DFT results

Within HSE06+D3, monoclinic S3SbSc in P2_1/m is found to have an E_f of -1.21 eV/atom.
Within G0W0 with spin-orbit coupling, La2Bi4O9 in C2 is found to have a theoretical band gap Eg of 2.77 eV.
Within r2SCAN, orthorhombic BeGeN2(2 1 0) surface in Pna2_1 (remark: may be polar) is found to have a specific surface energy of 2.33 J/m².
orthorhombic Br3KMn in Pnma was studied in r2SCAN+U+rVV10, where its average volume per atom equals 28.0 Å^3/atom.
Within r2SCAN, VSCl in Pmmn is found to have an average volume per atom of 21.3 Å^3/atom.
triclinic Al11NO15 in P1 was studied in Boltzmann equation in r2SCAN, where its relative coherence contribution to the lattice thermal conductivity at 300 K (BTE, r2SCAN) equals 2.64 %, its r2SCAN Boltzmann-transport lattice thermal conductivity anisotropy (highest/lowest direction) at 300 K equals 1.16, its r2SCAN phonon thermal conductivity κph in the direction of poorest heat conduction at 300 K equals 26.1 W/m-K, its r2SCAN BTE mode-averaged phonon linewidth normalized by frequency at 300 K equals 0.72 % and its r2SCAN BTE lattice thermal conductivity at 300 K, averaged over x, y and z equals 28.48 W/m-K.
Sr6CdHf(BO3)6 in R-3 was studied in r2SCANh, where its high-frequency dielectric constant ε∞ equals 3.03, its minimum optical phonon frequency at q = 0 equals 82 cm^-1 and its highest optical phonon frequency for q → 0 including the nonanalytic term equals 1390 cm^-1.
tetragonal HfSbSc in P4/nmm was studied in r2SCAN, where its average volume per atom equals 22.8 Å^3/atom.
Within HSE06, tetragonal IOTm in P4/nmm (remark: 4f levels left out) is found to have a theoretical Eg (direct) of 4.64 eV.
orthorhombic AsMg2N3(1 0 0) surface in Cmc2_1 was studied in r2SCAN, where its ionization potential (IP) equals 4.49 eV.
Within r2SCAN, cubic ordered Mg0.75Cd0.25O in Pm-3m is found to have an average volume per atom of 10.6 Å^3/atom.
cubic Ag4Li4MgPd6Si16 in F-43m was studied in r2SCAN, where its magnetic moment equals 0.00 μB/atom.
tetragonal Ba3Hf2O7 in I4/mmm was studied in PBEsol, on the structure from r2SCANh, where its ε∞ (PBEsol) equals 4.55.
orthorhombic O5SrV2 in Pmmn (temperature: 300) was studied in Boltzmann equation in the hybrid HSE06 (remark: without scattering by spins), where its direction-averaged lattice thermal conductivity κ_lat at 300 K from the HSE06 phonon BTE equals 6.39 W/m-K, its lattice thermal conductivity along the least conductive direction at 300 K (BTE, HSE06) equals 4.08 W/m-K and its lattice thermal conductivity anisotropy ratio κ_max/κ_min at 300 K (BTE, HSE06) equals 2.11.
Within r2SCAN+U, monoclinic MgNiO12P4 in C2/c is found to have a magnetic moment of 0.00 μB/atom.
hexagonal Cr2Ta(11-20) surface in P6_3/mmc (spin-paired calculation) was studied in r2SCAN, where its specific surface energy equals 3.50 J/m².
hexagonal Bi2RuZr6(10-10) surface in P-62m was studied in r2SCAN, where its vacuum work function equals 3.72 eV.
orthorhombic Ba2O5Sc2 in Pbam was studied in an optimally tuned hybrid (PBE-based), where its SR exact-exchange weight from optimal tuning equals 24.8 % and its mean-square spread of the Wannier orbital chosen for optimal tuning equals 1.54 Å².
Within the Wannier-Mott model (on r2SCAN's masses and permittivity), Li2CdGeS4 in Pmn21 (remark: by the Wannier-Mott model) is found to have a theoretical binding energy of the exciton associated with the optical gap of 0.14 eV.
Within Boltzmann equation in the hybrid HSE06, with Zn's mass set to 24.3, orthorhombic Mg2S3Zn in Cmc2_1 (temperature: 300, mass of: Zn, mass: 24.3) is found to have a direction-averaged lattice thermal conductivity κ_lat at 300 K from the HSE06 phonon BTE with one element's atomic mass altered of 28.58 W/m-K, a largest principal value of the HSE06 BTE lattice thermal conductivity tensor at 300 K after mass substitution on one element of 29.46 W/m-K, a lowest directional κL at 300 K from the HSE06 phonon Boltzmann transport equation with one element's mass modified of 26.98 W/m-K, a κL,max/κL,min at 300 K (HSE06 phonon BTE, mass of one element altered) of 1.09, an isotopically pure κ_lat at 300 K (orientational average, phonon BTE, HSE06, mass substitution on one element) of 29.91 W/m-K and a HSE06-BTE average phonon linewidth normalized by frequency at 300 K with mass substitution on one element of 0.70 %.
Within HSE06, alpha-Hf2O9P2 is found to have a theoretical band gap Eg of 6.81 eV.
Within Boltzmann equation in r2SCAN, Bi2Fe4O9 in Pbam is found to have a relative coherence contribution to the lattice thermal conductivity at 300 K (BTE, r2SCAN) of 13.15 % and a r2SCAN BTE mode-averaged phonon linewidth normalized by frequency at 300 K of 3.03 %.
Within r2SCAN+rVV10, triclinic RbSb2Se4(0 1 1) surface in P-1 is found to have a specific surface energy of 0.25 J/m².
Within PBEsol, half-Heusler NiSbZn is found to have a magnetic moment of 0.00 μB/atom.